Simulation summary

## orthorhombic Nb2Ni3Rh3 (Pmmm, no. 47)
r2SCAN results
free-carrier plasma energy without interband screening: 3.42 eV
minimum unscreened plasma energy over polarizations: 3.05 eV
energy of the lowest-lying plasmon: 9.40 eV
percentage of solar radiation absorbed by an opaque slab: 37 %
VLT (10 nm film): 8 %
spectral width of the hyperbolic regime: 0.00 eV

## orthorhombic Ca2Mg (Cmcm, no. 63)
r2SCAN results
free-carrier plasma energy without interband screening: 3.90 eV
minimum unscreened plasma energy over polarizations: 3.77 eV
energy of the lowest-lying plasmon: 9.22 eV
localised surface plasmon Q factor (−ε_1/ε_2) for 633 nm light: 0.86
percentage of solar radiation absorbed by an opaque slab: 28 %
VLT (10 nm film): 47 %

## hexagonal HfZr2Zn6 (P6/mmm, no. 191)
r2SCAN results
free-carrier plasma energy without interband screening: 4.44 eV
minimum unscreened plasma energy over polarizations: 4.25 eV
energy of the lowest-lying plasmon: 15.49 eV
localised surface plasmon Q factor (−ε_1/ε_2) for 633 nm light: 0.03
percentage of solar radiation absorbed by an opaque slab: 48 %
VLT (10 nm film): 33 %

## tetragonal Ca2Ni3RuGe4 (P-4m2, no. 115)
r2SCAN results
free-carrier plasma energy without interband screening: 4.13 eV
minimum unscreened plasma energy over polarizations: 3.23 eV
energy of the lowest-lying plasmon: 16.03 eV
localised surface plasmon Q factor (−ε_1/ε_2) for 633 nm light: 0.45
percentage of solar radiation absorbed by an opaque slab: 40 %
VLT (10 nm film): 33 %

## hexagonal BaLaPt8B2 (P6/mmm, no. 191)
r2SCAN results
free-carrier plasma energy without interband screening: 3.61 eV
minimum unscreened plasma energy over polarizations: 2.62 eV
energy of the lowest-lying plasmon: 20.36 eV
percentage of solar radiation absorbed by an opaque slab: 43 %
VLT (10 nm film): 23 %
spectral width of the hyperbolic regime: 0.00 eV

## monoclinic CaAg2In2 (C2/m, no. 12)
r2SCAN results
free-carrier plasma energy without interband screening: 5.46 eV
minimum unscreened plasma energy over polarizations: 4.95 eV
energy of the lowest-lying plasmon: 10.17 eV
localised surface plasmon Q factor (−ε_1/ε_2) for 633 nm light: 0.42
percentage of solar radiation absorbed by an opaque slab: 34 %
VLT (10 nm film): 26 %

## hexagonal CrNi7 (P-6m2, no. 187)
r2SCAN results
free-carrier plasma energy without interband screening: 3.80 eV
minimum unscreened plasma energy over polarizations: 3.30 eV
localised surface plasmon Q factor (−ε_1/ε_2) for 633 nm light: 0.59
percentage of solar radiation absorbed by an opaque slab: 31 %
VLT (10 nm film): 22 %
spectral width of the hyperbolic regime: 0.00 eV

## HfPd7Ga2 (I4/mmm)
r2SCAN results
free-carrier plasma energy without interband screening: 3.32 eV
minimum unscreened plasma energy over polarizations: 2.40 eV
percentage of solar radiation absorbed by an opaque slab: 42 %
VLT (10 nm film): 15 %
spectral width of the hyperbolic regime: 0.00 eV
mean ε2 over 800–2500 nm (interband only, no Drude term): 28